First-principles data

Within r2SCAN meta-GGA, Ga at the Ge position (site 1 of 2) in GeN4Si2 in Pm, no. 6 (1/4 substitution) (remark: doubtful: the moment doesn't fit the electron count, so bands are partly filled on this k-mesh) is found to have a calculated width of the largest electronic gap close to EF of 4.206 eV and a calculated E_LUMO − E_HOMO of 0.000 eV.

Within WC, InN3Sc2 in P-3m1, no. 164 is found to have a calculated width of the largest electronic gap close to EF of 0.452 eV and a calculated E_LUMO − E_HOMO of 0.452 eV.